DFT results

- gaseous WF4(NHMe2), name: (dimethylamine)tetrafluorotungsten: ωB97M-V//ωB97X-D3(BJ) (remark: not checked against measurements) EA_ad (anion is a loosely bound fragment complex) 1.24 eV
- gaseous ScCl(OtBu), name: (tert-butoxo)chloroscandium: ωB97M-V//ωB97X-D3(BJ) (remark: not checked against measurements) adiabatic electron affinity E_ea 1.03 eV